Crystal; System; Functional; Remark; Result
dried a-SiO2 with strained, exposed Si sites and 1.4 free OH/nm²; reaction O-H* + GeCl4 → O-GeCl3* + HCl, supercell area 1.45 nm², p_gas = 10 Pa; transition-state theory on r2SCAN+rVV10; "not checked against measurements; one patch of a glass that a learned potential made; the slab has a lower form"; "Arrhenius activation energy of desorption of the gaseous product (250 °C) 0.19 eV; log10 of the prefactor of desorption of the gaseous product in s⁻¹ (250 °C) 14.4; log10 of the rate constant of desorption of the gaseous product in s⁻¹ (250 °C) 12.6"
a-Si3N4 with 4.3 NH2/nm² and 4.3 NH/nm²; "reaction [C2H3O2]* + Hf(MeCp)2Me2 → Me* + [C2H3O2]Hf(MeCp)2Me (Hf(MeCp)2Me2 = dimethylbis(methylcyclopentadienyl)hafnium) at a full inhibitor layer of acetic acid (bound by AcOH + NH2* → C2H3O2* + NH3; 4.3 per nm²), supercell area 1.16 nm², p_gas = 10 Pa"; transition-state theory on HSE06-D3(BJ)//r2SCAN+rVV10; "not checked against measurements; its edge-sharing tetrahedra may be unusually reactive; one patch of a glass that a learned potential made; the slab has a lower form; with estimated vibrations"; "Arrhenius activation energy of desorption of the gaseous product (250 °C) 0.90 eV; log10 of the rate constant of desorption of the gaseous product in s⁻¹ (250 °C) 11.3"
amorphous HfO2 with 6.7 OH per nm²; reaction OH* + AcOH → OAc* + H2O (AcOH = acetic acid), 1.19 nm² cell, gas at 10 Pa; transition-state theory on rev-vdW-DF2//r2SCAN+rVV10; "not checked against measurements; one patch of a glass that a learned potential made; with estimated vibrations"; "Arrhenius activation energy of desorption of the gaseous product (250 °C) 0.32 eV; log10 of the rate constant of desorption of the gaseous product in s⁻¹ (250 °C) 12.8"
amorphous Al2O3 with 7.2 OH per nm²; "reaction [C8H17S]* + MoO2Cl2 → Cl* + [C8H17S]MoO2Cl at a full inhibitor layer of 1-octanethiol (bound by OctSH + OH* → C8H17S* + H2O; 4.5 per nm²), less one molecule per cell,, 1.11 nm² cell, gas at 10 Pa"; transition-state theory on rev-vdW-DF2//r2SCAN+rVV10; "not checked against measurements; one patch of a glass that a learned potential made; the slab has a lower form; with estimated vibrations"; "Arrhenius activation energy of desorption of the gaseous product (400 °C) 1.00 eV; log10 of the rate constant of desorption of the gaseous product in s⁻¹ (400 °C) 11.9"
amorphous TiO2 with 4.1 OH/nm²; "reaction [C4H11O3P]* + Ru(tmm)(CO)3 → [C4H11O3P]Ru(tmm)(CO)2* + CO (Ru(tmm)(CO)3 = tricarbonyl(trimethylenemethane)ruthenium) at a full inhibitor layer of butylphosphonic acid (bound by BuPO3H2 + OH* → PC4H10O3* + H2O; 3.4 per nm²), supercell area 1.46 nm², p_gas = 10 Pa"; transition-state theory on optB88-vdW//r2SCAN+rVV10; "not checked against measurements; one patch of a glass that a learned potential made; the separated products may be too high; with estimated vibrations"; "Arrhenius activation energy of desorption of the gaseous product (250 °C) 0.26 eV; log10 of the rate constant of desorption of the gaseous product in s⁻¹ (250 °C) 11.8"